Relaxed structures from a DFT study of Ni on Ga's site at the P core of the perfect 60° dislocation in GaP (F-43m)

They can include metastable forms and reference structures, such as a clean host or a free molecule. Learned potentials proposed many of the starting structures, and made any amorphous part.

The defect in the dipole's cell (Ga287NiP288, net moment 1 μB), relaxed in r2SCAN:
576
Lattice="18.2202 -18.9769 -0.8794 21.7806 18.9769 0.4988 0 0 15.4207" pbc="T T T"
P 23.843 -0.413 -0.217
P 22.112 -3.563 0.01
Ga 17.601 -2.762 -0.007
Ga 24.329 -2.756 0.013
Ga 22.28 -5.932 0.132
P 15.448 -3.598 0.073
P 19.881 -16.211 0.174
Ga 15.515 -15.414 0.236
Ga 22.175 -15.427 0.163
P 22.311 -13.048 0.211
Ga 24.583 -12.288 0.23
Ga 17.872 -12.247 0.24
P 17.905 -9.884 0.245
P 24.624 -9.884 0.218
Ga 20.122 -9.088 0.205
P 20.061 -6.72 0.151
P 26.876 -6.642 0.198
Ga 15.625 -5.948 0.206
P 29.164 -3.287 0.18
P 15.656 -13.054 0.296
Ga 26.874 -9.066 0.262
Ga 29.13 -5.751 0.259
P 10.672 -0.673 0.274
Ga 13.522 -9.116 0.355
P 13.459 -6.787 0.356
Ga 11.184 -2.931 0.406
P 11.327 -9.897 0.473
Ga 31.626 -2.629 0.467
Ga 9.094 -6.119 0.574
P 38.941 -0.417 0.609
P 6.878 -6.784 0.68
P 9.086 -3.826 0.688
P 32.259 -0.309 0.697
Ga 34.575 0.427 0.655
Ga 4.988 -2.741 0.828
P 35.072 2.761 0.796
Ga 33.122 6.767 0.916
P 5.567 -0.43 1.008
Ga 7.911 0.336 1.02
Ga 1.247 0.415 0.959
Ga 30.909 3.809 0.958
P 30.897 6.104 1.015
P 8.508 2.661 1.12
P 28.751 2.999 1.114
Ga 28.665 9.879 1.114
P 10.884 5.79 1.226
Ga 26.497 6.804 1.192
P 13.134 9.096 1.24
P 26.46 9.129 1.209
Ga 10.914 3.334 1.254
P 24.335 5.95 1.306
Ga 13.125 6.671 1.293
P 19.874 9.084 1.33
Ga 15.389 9.885 1.307
Ga 22.09 9.889 1.303
P 22.148 12.25 1.329
P 15.454 12.277 1.309
Ga 17.727 13.042 1.347
Ga 24.363 13.07 1.287
P 15.622 2.738 1.427
Ga 24.459 3.6 1.367
P 17.694 5.922 1.366
Ga 19.911 6.717 1.359
P 17.931 15.41 1.403
P 24.54 15.425 1.36
Ga 20.224 16.221 1.401
P 13.873 -0.498 1.544
P 22.309 2.753 1.458
Ga 17.835 3.551 1.45
Ga 16.019 0.382 1.618
P 20.514 -0.419 1.688
P 27.156 -0.336 1.712
Ga 22.685 0.406 1.67
P 18.744 -3.568 1.943
Ga 20.934 -2.768 1.909
P 25.566 -3.508 1.985
Ga 14.342 -2.805 1.994
Ga 27.824 -2.652 2.037
Ga 29.074 0.867 1.968
P 16.556 -16.227 2.148
Ga 18.806 -15.408 2.109
Ga 21.202 -12.25 2.139
P 21.243 -9.875 2.135
Ga 23.484 -9.091 2.135
P 16.737 -6.736 2.134
P 23.443 -6.706 2.077
Ga 18.929 -5.93 2.071
Ga 25.679 -5.892 2.102
P 18.96 -13.041 2.159
Ga 14.603 -12.238 2.239
P 27.997 -9.907 2.208
Ga 16.808 -9.09 2.179
P 30.266 -6.607 2.217
P 14.613 -9.897 2.268
Ga 12.369 -6.035 2.306
P 12.257 -3.718 2.302
Ga 10.223 -9.157 2.42
Ga 32.557 -5.879 2.351
P 32.72 -3.491 2.4
P 10.196 -6.85 2.472
Ga 35.073 -2.747 2.455
Ga 37.893 0.405 2.545
Ga 5.84 -5.969 2.632
P 35.597 -0.414 2.567
P 5.93 -3.632 2.73
Ga 8.139 -2.963 2.658
Ga 31.373 0.691 2.667
Ga 34.11 3.642 2.743
P 34.18 5.97 2.821
P 2.229 -0.399 2.91
Ga 4.522 0.413 2.923
P 31.906 2.963 2.854
P 8.773 -0.7 2.973
P 5.026 2.753 2.986
Ga 7.373 3.487 3.034
Ga 29.804 6.833 2.964
P 29.771 9.141 3.018
Ga 27.65 3.757 3.062
P 7.469 5.882 3.058
P 27.608 6.068 3.102
Ga 9.752 6.636 3.13
Ga 12.007 9.933 3.147
P 12.173 2.622 3.22
P 14.303 5.895 3.242
Ga 23.227 6.739 3.238
P 16.518 9.086 3.243
P 23.183 9.092 3.223
Ga 25.377 9.91 3.152
P 25.411 12.25 3.198
P 25.568 2.804 3.3
Ga 14.407 3.505 3.315
P 21.036 5.925 3.291
Ga 16.54 6.703 3.28
Ga 18.758 9.873 3.258
P 18.824 12.243 3.272
Ga 21.066 13.046 3.265
P 21.265 15.409 3.326
Ga 23.514 16.242 3.3
Ga 12.619 0.257 3.355
P 18.998 2.753 3.401
Ga 21.184 3.564 3.372
P 17.191 -0.42 3.59
P 23.838 -0.412 3.641
Ga 19.364 0.399 3.583
Ga 25.972 0.479 3.593
P 15.464 -3.6 3.939
P 22.108 -3.563 3.869
Ga 17.613 -2.762 3.854
Ga 24.326 -2.756 3.87
P 19.864 -16.207 4.036
Ga 22.152 -15.411 4.034
P 20.058 -6.72 4.009
Ga 22.278 -5.934 3.991
P 29.165 -3.288 4.035
Ga 15.52 -15.416 4.093
P 22.304 -13.037 4.072
Ga 24.574 -12.274 4.098
Ga 17.874 -12.249 4.098
P 17.904 -9.884 4.104
P 24.622 -9.877 4.077
Ga 20.122 -9.09 4.063
Ga 26.875 -9.069 4.117
P 26.877 -6.644 4.053
Ga 15.63 -5.949 4.064
Ga 29.131 -5.752 4.115
P 10.655 -0.668 4.118
P 15.656 -13.054 4.155
Ga 13.526 -9.12 4.212
P 13.467 -6.793 4.217
Ga 11.18 -2.934 4.244
P 11.33 -9.901 4.321
Ga 31.63 -2.63 4.323
Ga 9.1 -6.138 4.427
P 6.879 -6.792 4.533
P 9.09 -3.85 4.54
P 38.904 -0.417 4.475
Ga 34.585 0.426 4.511
P 32.267 -0.31 4.551
Ga 4.976 -2.751 4.676
P 35.075 2.761 4.652
Ga 1.183 0.425 4.839
Ga 30.909 3.808 4.812
Ga 33.123 6.764 4.767
P 5.519 -0.432 4.863
Ga 7.859 0.304 4.864
P 30.897 6.103 4.868
P 8.489 2.634 4.969
P 28.751 2.999 4.968
Ga 26.496 6.801 5.047
Ga 28.665 9.872 4.968
Ga 10.905 3.327 5.103
P 10.879 5.782 5.08
Ga 13.123 6.665 5.147
P 13.131 9.091 5.095
P 26.459 9.125 5.063
Ga 24.359 13.064 5.14
Ga 24.458 3.599 5.223
P 17.691 5.919 5.221
P 24.334 5.948 5.161
Ga 19.908 6.715 5.214
P 19.871 9.081 5.185
Ga 15.386 9.881 5.162
Ga 22.087 9.886 5.157
P 22.143 12.247 5.183
P 15.45 12.274 5.165
Ga 17.722 13.039 5.203
P 24.53 15.42 5.215
P 15.617 2.735 5.282
P 22.308 2.752 5.314
Ga 17.832 3.548 5.304
P 17.92 15.408 5.26
Ga 20.207 16.217 5.262
P 13.857 -0.502 5.389
Ga 16.005 0.378 5.469
Ga 22.681 0.405 5.532
P 20.509 -0.419 5.556
P 27.157 -0.337 5.566
P 18.742 -3.566 5.809
P 25.567 -3.51 5.84
Ga 14.338 -2.802 5.846
Ga 20.932 -2.767 5.77
Ga 29.077 0.865 5.815
P 23.444 -6.71 5.935
Ga 18.926 -5.928 5.931
Ga 27.824 -2.654 5.891
P 16.555 -16.228 6.01
Ga 18.804 -15.408 5.979
P 18.96 -13.042 6.02
Ga 21.203 -12.251 6.006
P 21.243 -9.876 5.995
Ga 16.805 -9.086 6.038
Ga 23.485 -9.096 5.999
P 16.732 -6.731 5.999
Ga 25.68 -5.895 5.958
Ga 14.601 -12.234 6.098
P 14.609 -9.891 6.132
P 27.996 -9.913 6.064
P 30.265 -6.61 6.072
Ga 12.367 -6.032 6.159
Ga 32.556 -5.881 6.208
P 12.251 -3.714 6.15
Ga 10.228 -9.175 6.271
P 10.203 -6.873 6.319
P 32.719 -3.493 6.258
Ga 35.071 -2.748 6.317
P 35.593 -0.414 6.432
Ga 37.888 0.404 6.422
Ga 5.836 -5.981 6.482
Ga 8.127 -2.985 6.497
Ga 31.374 0.691 6.519
P 5.92 -3.644 6.575
Ga 34.109 3.644 6.598
P 31.905 2.964 6.709
P 34.178 5.973 6.678
P 8.741 -0.717 6.808
P 2.201 -0.4 6.765
Ga 4.48 0.415 6.777
P 5.013 2.75 6.842
Ga 29.804 6.828 6.818
Ga 7.361 3.477 6.89
Ga 27.65 3.755 6.917
P 7.467 5.873 6.913
P 29.772 9.134 6.872
P 27.608 6.065 6.957
Ga 9.749 6.629 6.988
Ga 12.006 9.929 7.003
Ga 25.374 9.905 7.006
P 12.165 2.62 7.072
P 14.299 5.893 7.097
P 21.032 5.921 7.146
Ga 16.537 6.7 7.135
Ga 23.224 6.735 7.093
P 16.516 9.083 7.098
P 23.18 9.088 7.077
Ga 18.756 9.87 7.113
P 18.821 12.241 7.128
P 25.406 12.244 7.051
Ga 21.061 13.044 7.12
Ga 12.601 0.255 7.199
P 25.569 2.802 7.155
Ga 14.399 3.503 7.168
Ga 21.18 3.559 7.227
P 21.257 15.406 7.181
Ga 23.503 16.238 7.155
P 18.991 2.751 7.257
Ga 19.338 0.396 7.446
Ga 25.976 0.479 7.448
P 17.152 -0.418 7.46
P 23.843 -0.414 7.496
P 22.112 -3.563 7.724
Ga 17.595 -2.759 7.716
Ga 24.329 -2.757 7.725
Ga 22.279 -5.933 7.845
P 15.438 -3.585 7.809
P 19.873 -16.211 7.9
Ga 22.166 -15.426 7.912
P 22.309 -13.049 7.934
P 24.626 -9.895 7.937
Ga 20.122 -9.088 7.919
P 20.061 -6.72 7.864
P 26.877 -6.648 7.908
Ga 15.617 -5.937 7.928
P 29.164 -3.29 7.89
P 10.626 -0.659 7.941
Ga 15.516 -15.415 7.951
P 15.655 -13.055 8.01
Ga 24.586 -12.302 7.971
Ga 17.872 -12.248 7.955
P 17.904 -9.884 7.959
Ga 26.875 -9.074 7.974
Ga 29.13 -5.755 7.97
Ga 13.517 -9.104 8.075
P 13.449 -6.77 8.088
Ga 11.166 -2.922 8.087
P 11.325 -9.896 8.185
Ga 31.626 -2.63 8.179
Ga 9.103 -6.172 8.267
P 38.923 -0.418 8.343
P 6.876 -6.803 8.383
P 9.097 -3.89 8.36
P 32.26 -0.309 8.408
Ga 34.576 0.428 8.369
Ga 4.969 -2.763 8.521
P 35.071 2.762 8.508
Ga 33.122 6.768 8.627
P 5.481 -0.438 8.701
Ga 7.779 0.324 8.652
Ga 1.217 0.419 8.727
Ga 30.909 3.809 8.668
P 30.897 6.105 8.724
P 8.478 2.62 8.825
P 28.752 2.999 8.823
Ga 28.662 9.864 8.82
P 10.875 5.775 8.938
Ga 26.495 6.797 8.901
P 26.456 9.12 8.917
Ga 10.892 3.316 8.955
P 24.332 5.945 9.016
Ga 13.119 6.661 9.003
P 13.13 9.088 8.951
P 19.869 9.078 9.04
Ga 15.386 9.88 9.018
Ga 22.085 9.883 9.012
P 22.14 12.244 9.037
P 15.451 12.273 9.021
Ga 24.355 13.061 8.993
P 15.604 2.735 9.139
Ga 24.458 3.597 9.077
P 17.687 5.915 9.076
Ga 19.905 6.711 9.069
Ga 17.724 13.039 9.06
P 17.926 15.408 9.119
P 24.522 15.417 9.067
Ga 20.217 16.218 9.126
P 22.308 2.751 9.168
Ga 17.825 3.543 9.161
P 13.757 -0.483 9.299
Ga 15.947 0.376 9.344
P 20.512 -0.421 9.403
P 27.158 -0.337 9.421
Ga 22.683 0.405 9.382
Ga 20.933 -2.769 9.622
P 18.743 -3.568 9.659
P 25.568 -3.51 9.695
Ga 14.305 -2.783 9.72
Ga 27.825 -2.654 9.747
Ga 29.075 0.867 9.676
Ga 18.803 -15.407 9.835
P 21.244 -9.876 9.848
Ga 23.486 -9.093 9.849
P 16.735 -6.733 9.848
P 23.445 -6.709 9.787
Ga 18.927 -5.929 9.783
Ga 25.681 -5.895 9.812
P 16.553 -16.228 9.865
P 18.959 -13.041 9.874
Ga 21.203 -12.25 9.86
P 27.997 -9.914 9.919
Ga 16.806 -9.088 9.891
P 30.265 -6.61 9.927
Ga 14.601 -12.236 9.95
P 14.61 -9.895 9.982
Ga 12.339 -5.999 10.032
P 12.201 -3.662 10.037
Ga 10.223 -9.162 10.135
Ga 32.556 -5.88 10.063
P 32.718 -3.492 10.113
P 10.184 -6.856 10.192
Ga 35.071 -2.748 10.172
Ga 5.822 -6.005 10.333
Ga 8.102 -3.098 10.314
P 35.59 -0.413 10.286
Ga 37.885 0.405 10.276
P 5.891 -3.676 10.42
Ga 31.372 0.692 10.377
P 8.62 -0.824 10.527
Ga 34.108 3.644 10.455
P 34.178 5.973 10.534
P 2.272 -0.405 10.644
P 31.904 2.965 10.565
Ga 4.605 0.382 10.708
P 5.046 2.733 10.712
Ga 29.803 6.832 10.675
P 29.769 9.14 10.731
Ga 7.415 3.397 10.819
Ga 27.65 3.756 10.773
P 7.484 5.829 10.785
P 27.607 6.067 10.813
Ga 9.748 6.626 10.85
Ga 23.222 6.732 10.948
P 23.176 9.084 10.932
Ga 12.006 9.93 10.859
Ga 25.368 9.896 10.86
P 25.395 12.232 10.903
P 12.14 2.665 10.958
P 25.569 2.803 11.01
Ga 14.398 3.508 11.03
P 14.298 5.897 10.955
P 21.031 5.919 11.001
Ga 16.538 6.701 10.991
P 16.518 9.084 10.954
Ga 18.758 9.872 10.969
P 18.827 12.242 10.984
Ga 21.069 13.046 10.978
P 21.276 15.408 11.042
Ga 23.529 16.243 11.025
P 18.991 2.75 11.11
Ga 21.18 3.559 11.081
Ga 12.522 0.328 11.153
P 17.167 -0.422 11.294
P 23.843 -0.413 11.349
Ga 19.348 0.396 11.289
Ga 25.975 0.479 11.302
P 15.446 -3.595 11.647
P 22.112 -3.564 11.577
Ga 17.6 -2.763 11.564
Ga 24.329 -2.756 11.579
P 20.061 -6.72 11.717
Ga 22.28 -5.933 11.698
P 29.165 -3.288 11.745
P 10.371 -0.663 11.718
P 19.875 -16.211 11.75
Ga 15.515 -15.414 11.804
Ga 22.17 -15.423 11.753
P 22.311 -13.045 11.784
Ga 24.588 -12.289 11.808
Ga 17.872 -12.247 11.808
P 17.905 -9.884 11.812
P 24.625 -9.886 11.785
Ga 20.122 -9.088 11.772
Ga 26.876 -9.07 11.827
P 26.878 -6.645 11.763
Ga 15.622 -5.946 11.775
Ga 29.131 -5.753 11.825
P 15.655 -13.054 11.863
Ga 13.519 -9.113 11.921
P 13.454 -6.782 11.925
P 11.325 -9.896 12.041
Ga 11.081 -2.933 11.998
Ga 31.626 -2.63 12.033
Ga 9.082 -6.153 12.148
P 6.862 -6.798 12.247
P 38.924 -0.417 12.191
Ga 34.575 0.428 12.224
P 9.018 -3.864 12.268
P 32.259 -0.309 12.263
Ga 5.048 -2.692 12.379
P 35.071 2.762 12.363
P 5.864 -0.435 12.521
Ni 8.298 0.094 12.503
Ga 30.908 3.81 12.523
Ga 33.121 6.768 12.482
Ga 1.219 0.415 12.565
P 30.896 6.105 12.58
P 8.559 2.453 12.712
P 28.751 3.001 12.679
Ga 28.658 9.868 12.681
Ga 10.841 3.348 12.841
P 10.886 5.798 12.8
Ga 26.494 6.799 12.758
P 13.134 9.096 12.807
P 26.454 9.121 12.774
Ga 24.458 3.597 12.932
P 17.691 5.919 12.932
P 24.332 5.946 12.872
Ga 13.124 6.671 12.863
Ga 19.909 6.716 12.924
P 19.875 9.083 12.896
Ga 15.389 9.885 12.873
Ga 22.092 9.891 12.868
P 15.454 12.277 12.876
P 22.157 12.253 12.894
Ga 17.727 13.041 12.914
Ga 24.376 13.078 12.851
P 24.585 15.435 12.921
P 15.612 2.737 12.993
P 22.308 2.751 13.023
Ga 17.83 3.547 13.015
P 17.928 15.41 12.972
Ga 20.219 16.219 12.977
P 13.807 -0.492 13.107
Ga 15.979 0.379 13.166
Ga 22.684 0.405 13.236
P 20.514 -0.42 13.253
P 27.158 -0.336 13.276
P 18.744 -3.569 13.51
P 25.568 -3.509 13.549
Ga 14.314 -2.804 13.55
Ga 20.934 -2.768 13.474
Ga 29.074 0.868 13.529
P 23.445 -6.708 13.641
Ga 18.928 -5.93 13.636
Ga 27.825 -2.653 13.602
P 16.554 -16.227 13.717
Ga 18.804 -15.406 13.681
P 18.96 -13.04 13.727
Ga 21.203 -12.249 13.708
P 21.245 -9.875 13.701
Ga 16.807 -9.09 13.744
Ga 23.486 -9.092 13.701
P 16.736 -6.736 13.7
Ga 25.681 -5.894 13.666
Ga 14.601 -12.236 13.804
P 14.61 -9.895 13.833
P 27.998 -9.902 13.775
P 30.266 -6.606 13.783
Ga 12.354 -6.028 13.866
Ga 32.558 -5.878 13.918
P 12.224 -3.704 13.862
Ga 10.222 -9.162 13.99
P 10.189 -6.857 14.047
P 32.719 -3.491 13.967
Ga 35.072 -2.747 14.024
P 35.592 -0.413 14.139
Ga 37.886 0.405 14.124
Ga 5.842 -5.956 14.199
Ga 8.134 -2.902 14.234
Ga 31.37 0.692 14.232
P 5.936 -3.617 14.298
Ga 34.107 3.644 14.309
P 2.319 -0.406 14.448
Ga 4.685 0.382 14.414
P 31.904 2.964 14.42
P 34.178 5.973 14.388
P 8.812 -0.629 14.526
P 5.067 2.741 14.539
Ga 7.428 3.442 14.547
Ga 29.803 6.832 14.531
Ga 27.65 3.757 14.629
P 7.484 5.858 14.615
P 29.769 9.139 14.586
P 27.608 6.067 14.669
Ga 9.751 6.644 14.698
Ga 12.008 9.935 14.714
Ga 25.378 9.913 14.718
P 12.171 2.633 14.787
P 14.305 5.899 14.81
Ga 16.542 6.705 14.847
Ga 23.227 6.739 14.803
P 16.521 9.088 14.808
P 23.184 9.094 14.788
Ga 18.761 9.875 14.823
P 18.83 12.245 14.837
P 25.414 12.255 14.765
Ga 21.073 13.049 14.829
P 25.569 2.804 14.866
Ga 14.402 3.508 14.885
Ga 21.183 3.563 14.936
P 21.035 5.924 14.856
P 21.285 15.411 14.888
Ga 23.542 16.247 14.854
Ga 12.631 0.275 14.969
P 18.995 2.753 14.965
P 17.172 -0.42 15.142
Ga 19.351 0.397 15.14
Ga 25.976 0.48 15.158
